## ordered Cd0.2Zn0.8Te in P3m1, (0001) in-plane biaxial strain of +1%
r2SCAN+rVV10 results
calculated smallest direct gap: 1.427 eV

## PdAgAl2 in P4/mmm
PBEsol results
remark: without LO-TO splitting
maximum zone-center phonon frequency (no LO-TO splitting): 307 cm⁻¹

## stannite-type CuMn2InSe4 in I-42m
LDA results
magnetic moment: 0.00 μB per atom

## AlIn2P3 in P6322
PET-OMat-S (machine-learned potential) results
cell volume per atom: 20.0 Å³ per atom

## C5N4 in R3c
rVV10 results
lowest zone-centre optic mode frequency (negative when imaginary): 51.86 cm⁻¹

## Li2SrI4 in C2/m
PBEsol results
lowest zone-centre optic mode frequency (negative when imaginary): 25.12 cm⁻¹
one-third of the trace of the high-frequency dielectric tensor: 3.447
zero-frequency electronic refractive index (directional average): 1.857

## Sc3In3Al2N8 in P2/m
PET-OMat-S (machine-learned potential) results
ΘD (elastic): 625.1 K

## SnHf2 in Cmmm, (100) in-plane biaxial strain of +2%
PBEsol results
lowest zone-centre optic mode frequency (negative when imaginary): 81.75 cm⁻¹